Computed values

gaseous YCl3(PH3) was studied in PBE0-D3(BJ), where its Y-Cl distance (centre to ligand) equals 2.451 Å, its Y-P distance (centre to ligand) equals 2.903 Å, its intrinsic atomic orbital charge on the central Y equals 1.13 e and its Bader charge on the central Y equals 2.10 e.
gaseous YCl2(OMe) (name: dichloro(methoxo)yttrium) was studied in ωB97X-D3(BJ), where its Y-Cl distance (center to ligand) equals 2.465 Å, its Y-O distance equals 1.980 Å, its Cl-Y-Cl angle equals 123 degrees and its Cl-Y-O angle equals 118 degrees.
gaseous YCl2(OtBu) was studied in PBE0-D3(BJ), where its Y-Cl distance (centre to ligand) equals 2.467 Å, its Y-O distance (centre to ligand) equals 1.965 Å, its intrinsic atomic orbital charge on the central Y equals 1.34 e and its Bader charge on the central Y equals 2.18 e.
Within ωB97X-D3(BJ), an intermediate of the gas-phase ligand exchange YCl3 + AlH3 → YHCl2 + AlH2Cl (singlet, with both the old and the new bonds) is found to have a Y-Cl distance (bond that the reaction breaks) of 2.58 Å, a Y-Cl Mayer bond order (bond that the reaction breaks) of 0.59, a Al-H distance (bond that the reaction breaks) of 1.69 Å, a Al-H Mayer bond order (bond that the reaction breaks) of 0.51, a Y-H distance (bond that the reaction forms) of 2.12 Å and a Y-H Mayer bond order (bond that the reaction forms) of 0.43.
Within ωB97X-D3(BJ), gaseous YCl3 (name: yttrium trichloride) is found to have a Y-Cl distance (center to ligand) of 2.433 Å and a Cl-Y-Cl angle of 120 degrees.
gaseous YCl3(PH3)⁺ (doublet, cation of: trichloro(phosphine)yttrium) was studied in ωB97X-D3(BJ), where its Y-Cl distance (center to ligand) equals 2.428 Å, its Y-P distance equals 3.003 Å, its smallest Cl-Y-Cl angle equals 102 degrees, its largest Cl-Y-Cl angle equals 103 degrees and its Cl-Y-P angle equals 64 degrees.
gaseous YCl3(NHMe2) was studied in PBE0-D3(BJ), where its Y-Cl distance (centre to ligand) equals 2.467 Å, its Y-N distance (centre to ligand) equals 2.402 Å, its intrinsic atomic orbital charge on the central Y equals 1.20 e and its Bader charge on the central Y equals 2.13 e.
Within ωB97X-D3(BJ), gaseous YCl2(SMe)⁻ (doublet, anion of: dichloro(methanethiolato)yttrium) is found to have a Y-Cl distance (center to ligand) of 2.508 Å, a Y-S distance of 2.570 Å, a Cl-Y-Cl angle of 115 degrees, a smallest Cl-Y-S angle of 110 degrees and a largest Cl-Y-S angle of 114 degrees.
Within PBE0-D3(BJ), gaseous YCl3(PMe3) is found to have a Y-Cl distance (centre to ligand) of 2.464 Å, a Y-P distance (centre to ligand) of 2.827 Å, an intrinsic atomic orbital charge on the central Y of 1.09 e and a Bader charge on the central Y of 2.08 e.